{"formula": "S", "sg": "Cmme, orthorhombic", "case": "under 4 GPa pressure", "xc": "rev-vdW-DF2", "lowest ω_opt(Γ) (< 0 if imaginary) [cm^-1]": 111.1}
{"formula": "EuLiSF", "sg": "P4/nmm, tetragonal", "xc": "DFT (r2SCAN)", "lowest ω_opt(Γ) (< 0 if imaginary) [cm^-1]": 82.45}
{"formula": "BaMgPd2Ag2 intermetallic", "sg": "P-3m1, trigonal", "xc": "PET-OMAD-S (machine-learned potential)", "lowest ω_opt(Γ) (< 0 if imaginary) [cm^-1]": 41.62}
{"formula": "SrCdSn intermetallic", "sg": "P63mc, hexagonal", "xc": "MACE-MPA-0 (machine-learned potential)", "lowest ω_opt(Γ) (< 0 if imaginary) [cm^-1]": 70.74}
{"formula": "L12 ZrPt3", "case": "(001) biaxial strain, ε_∥ = +1.5%, ε_⊥ = 0", "xc": "DFT (LDA)", "lowest ω_opt(Γ) (< 0 if imaginary) [cm^-1]": 109.4}
{"formula": "MgCd5S2Te4", "sg": "P3m1, trigonal", "case": "under 6 GPa pressure", "xc": "HISS", "lowest ω_opt(Γ) (< 0 if imaginary) [cm^-1]": 13.73}
{"formula": "GdCuO2", "sg": "P63/mmc", "case": "-1% biaxial strain in the (0001) plane", "xc": "DFT-PBEsol", "lowest ω_opt(Γ) (< 0 if imaginary) [cm^-1]": 28.57}
{"formula": "CsZnInF6", "sg": "P312", "xc": "DFT-PBEsol", "lowest ω_opt(Γ) (< 0 if imaginary) [cm^-1]": 55.40, "relative permittivity ε_r (electronic contribution, averaged over directions)": 2.145, "directionally averaged long-wavelength refractive index": 1.464, "birefringence n_∥ − n_⊥ relative to the optic axis": -0.038}
{"formula": "Sc3GeSe2", "sg": "Immm", "case": "-3% uniaxial strain along [100]", "xc": "MACE-MPA-0 (machine-learned potential)", "lowest ω_opt(Γ) (< 0 if imaginary) [cm^-1]": 91.58}
{"formula": "CsIO3", "sg": "Pmn21, orthorhombic", "xc": "DFT (r2SCAN)", "lowest ω_opt(Γ) (< 0 if imaginary) [cm^-1]": 46.41}
{"formula": "ordered In0.25Ga0.75N", "sg": "R3m, rhombohedral", "case": "shear strain of +2.25% between the [1-100] and [11-20] directions", "xc": "PBEsol0", "lowest ω_opt(Γ) (< 0 if imaginary) [cm^-1]": 78.50}
{"formula": "ScPd2Ga intermetallic", "sg": "P4/mmm, tetragonal", "xc": "DFT-PBEsol", "lowest ω_opt(Γ) (< 0 if imaginary) [cm^-1]": 96.99}
{"formula": "calcium rhenium fluoride CaReF6", "sg": "R-3, rhombohedral", "case": "under biaxial strain of -1% in the (11-20) plane", "xc": "HSEsol", "lowest ω_opt(Γ) (< 0 if imaginary) [cm^-1]": 42.15}
{"formula": "ZnLaYAl intermetallic", "sg": "F-43m, cubic", "xc": "DFT-PBEsol", "lowest ω_opt(Γ) (< 0 if imaginary) [cm^-1]": 106.4}
{"formula": "Zr4C2SbP", "sg": "P-6m2, hexagonal", "xc": "PET-OMat-S (machine-learned potential)", "lowest ω_opt(Γ) (< 0 if imaginary) [cm^-1]": 86.63}
{"formula": "ordered Al0.5Ga0.5As0.5Sb0.5", "sg": "R3m, rhombohedral", "xc": "DFT (r2SCAN)", "lowest ω_opt(Γ) (< 0 if imaginary) [cm^-1]": 57.86, "average κ_L at room temperature [W/(m K)]": 27.54, "in-plane (⊥ c) lattice thermal conductivity at room temperature [W/(m K)]": 27.49, "lattice thermal conductivity κ_L along c at room temperature [W/(m K)]": 27.63, "mean phonon thermal conductivity κ_ph at room temperature, excluding phonon-isotope scattering [W/(m K)]": 28.14}